Calculated properties

Ni in place of one Ru atom 3.0 Å below the Ru(10-10) surface by rev-vdW-DF2 -> signed vertical distance of Ni above the clean slab's top atoms -3.03 Å, Ni displacement from the ideal lattice site 0.03 Å, distance from the nickel atom to its nearest ruthenium neighbor 2.64 Å, atoms-in-molecules (AIM) charge of nickel 0.03 e, maximum relaxation distance of any host atom 0.03 Å
a-InGaZnO<sub>4</sub> at a low density of 4.75 g/cm³, O atom (bonded to 1 In, 1 Ga and 1 Zn at 1.85 to 2.11 Å), defect-free, quenched sample 4 by r²SCAN with semicore states (remark: such values missed their lab check; a learned potential made the glass) -> ¹⁷O C_Q 3.06 MHz
cubic zinc-blende GaN with 8.33% of the cations substituted by Dy, stress-free, one quasi-random Ga44Dy4N48 cell by HSE06 on r²SCAN+rVV10 geometries (remark: not checked against measurements; 4f levels left out) -> E<sub>VBM</sub> − E<sub>VBM</sub>(wurtzite), aligned at the anions -0.01 eV, CBM relative to wurtzite CBM (aligned at the anions) -0.15 eV
orthorhombic titanium disilicide [Fddd], hafnium dopant on a silicon site, with a the shortest axis and c the longest by RPBE (remark: not checked against measurements) -> formation energy relative to the most stable Hf site in the extreme Ti-rich limit, where a native defect has zero formation energy 0.14 eV, formation energy relative to the most stable Hf site in the extreme Si-rich limit, where a native defect has zero formation energy 5.19 eV, relative formation energy of Hf (most stable site = 0) at chemical potentials midway between the two limits 2.67 eV
amorphous oxide with a metal composition of In:Ga:Zn = 1:1:4, O atom (bonded to 1 Ga and 2 Zn at 1.81 to 1.95 Å), defect-free, quenched sample 4 by LAK on r²SCAN geometries (remark: such values missed their lab check; a learned potential made the glass) -> ¹⁷O C_Q 4.82 MHz
Co_W + H adatom pair in a suspended 2H-WS<sub>2</sub> monolayer by r²SCAN+rVV10 (remark: such values missed their lab check) -> (0/+) level relative to the valence band maximum 0.33 eV, (0/+) level's depth below the conduction band minimum 1.64 eV, vacuum-aligned ε(+1/0) -5.62 eV, (-/0) level relative to the valence band maximum 1.39 eV, (-/0) level's depth below the conduction band minimum 0.58 eV, vacuum-aligned ε(0/-1) -4.56 eV
t-phase Hf<sub>0.5</sub>Zr<sub>0.5</sub>O<sub>2</sub> (space group P42/nmc) with 6.25 cation% Al and 6.25 cation% Ta, clamped to the polar phase's (001) plane at -2% biaxial strain, in its own lowest orientation, one quasi-random Hf14Zr14Al2Ta2O64 cell by r²SCAN+rVV10 (remark: not checked against measurements; the tetragonal cell is distorted, and is tetragonal only on average) -> shortest axis of the pseudocubic unit cell 4.898 Å, intermediate pseudo-cubic cell parameter 5.147 Å, long-axis lattice parameter of the pseudocubic cell 5.258 Å
amorphous Si3N4 with 4.3 NH2 and 4.3 NH per nm², reaction Ru(tmm)(CO)3 → Ru(tmm)(CO)2* + CO (Ru(tmm)(CO)3 = tricarbonyl(trimethylenemethane)ruthenium) at a full inhibitor layer of methanesulfonic acid (bound by MeSO3H + NH2* → CH3SO3* + NH3; 3.4 per nm²), 1.16 nm² cell by rev-vdW-DF2//r²SCAN+rVV10 (remark: not checked against measurements; from a constrained structure, not a true saddle; its edge-sharing tetrahedra may be unusually reactive; one patch of a glass that a learned potential made; the slab has a lower form) -> transition-state energy relative to the separated reactants 3.52 eV, activation energy from the adsorbed state 4.06 eV, ΔE<sub>TS</sub> = E<sub>TS</sub>(with inhibitor) − E<sub>TS</sub>(without inhibitor), best site on each surface 2.53 eV
the aqueous cleavage of the Ta-O bond of TaO(OH)2-OTaO(OH)2 (a cluster model of Ta2O5) by acid hydrolysis with H3O⁺, 1 further explicit water, etchant at 1 mol/L, hydrolysis by PBE0-D3(BJ)/SMD//B3LYP-D4 (remark: this method missed its lab check; includes the metal's uptake of water; the metal may hold too few waters; with so few waters the separated reactants lie too high, so the etchant seems too reactive; forms with a further bridge, which can be much lower, were left out) -> G<sub>rel</sub> of the reactant complex (RC) at 25 °C, with the infinitely separated reactants set to zero -42.2 kJ/mol, ΔG of the product complex vs. separated reactants (25 °C) 3.4 kJ/mol
an extra Cu atom in amorphous MgAl2O4, mean over cells' lowest sites by r2SCAN (remark: not checked against measurements; a learned potential made the glass) -> (+/2+) level relative to the valence band maximum 0.75 eV, (-/+) level relative to the valence band maximum 3.48 eV
electron-impact ion-pair formation from gas-phase TaO(NH<sub>2</sub>)<sub>2</sub> giving Ta(NH<sub>2</sub>)<sub>2</sub>⁺ and O⁻ by ωB97M-V//ωB97X-D3(BJ) (remark: not checked against measurements; a ground state's spin is unsure) -> thermochemical threshold E<sub>th</sub>(0 K) 13.12 eV
originally adsorbate-free (111) facet of bixbyite In<sub>2</sub>O<sub>3</sub> after an uptake of 10.1 HF per nm², removal of one surface atom as H2O(g), 1.78 nm² cell by r²SCAN+rVV10 (remark: not checked against measurements; a rebuilt layer, which a real surface needn't reach; an upper bound) -> E<sub>removal</sub> (easiest site found, any ligands from the surface) 0.98 eV
InAs (F-43m) with Se on 6.25% of the As sites (1.1×10²¹ cm⁻³), periodic array of neutral dopants, at the undoped r2SCAN+rVV10 lattice, no spin-orbit coupling by LAK on r²SCAN geometries (remark: not checked against measurements) -> zone-folding-corrected Fermi velocity ratio v<sub>F</sub>(doped)/v<sub>F</sub>(undoped band) 1, Bloch spectral weight of the unfolded band at the Fermi level E<sub>F</sub> 94 %, fraction of the band's weight on selenium at the Fermi surface 4.3 %, Fermi-surface band character from the original atom on the dopant site, before substitution 2.9 %
amorphous oxide with a metal composition of In:Ga:Zn = 2:1:1, O atom (bonded to 2 In, 1 Ga and 1 Zn; 3.79 Å from the defect) at an O vacancy holding two H (charge +2; as one H on metal and a hydroxyl; the missing O was bonded to 4 In; nearest metals In at 2.0 Å, In at 2.3 Å, In at 2.4 Å, In at 2.7 Å and In at 3.6 Å) by r2SCAN (remark: such values missed their lab check; a learned potential made the glass) -> ¹⁷O C_Q 2.77 MHz, asymmetry parameter of the nuclear quadrupole interaction 0.69
reaction IrCp(CO)2(g) + 11/8 O2(g) → Ir(s) + 3/4 CpH(g) + 5/4 CO2(g) + 2 CO(g) + 1/4 H2O(g) by CCSD(T) with measured sublimation enthalpies -> enthalpy of reaction at 298 K -5.15 eV
P-substituted 4H-SiC (P63mc, 2.78% of C atoms replaced, dopant density 1.3×10²¹ cm⁻³), periodic array of neutral dopants, site beside 4 Si (hexagonal), at the undoped r2SCAN lattice, site symmetry 3m by r2SCAN (remark: not checked against measurements; another form is close in energy, and other methods may prefer it) -> (c − c₀)/c₀ expected on cell optimisation 0.583 %, lattice strain ε<sub>⊥c</sub> for an unconstrained cell 0.550 %, dopant lattice expansion coefficient β = (Δa/a)/N 4.17 Å3, computed energy gap change attributable purely to doping-induced lattice strain -0.001 eV